DFT results

Q: What does r2SCAN+rVV10 give for NbBrF8 [C2]?
A: The computed band gap is 3.90 eV.

Task: estimate the r2SCAN+U result for BaLaFeO$_3$ [R$\bar{3}$m, No. 166].
Answer: maximum local magnetic moment 2.92 μ_B, saturation magnetic polarisation J$_s$ 0.00 T and energetic preference for ferromagnetism over the lowest-lying alternative ordering -212.2 meV per magnetic atom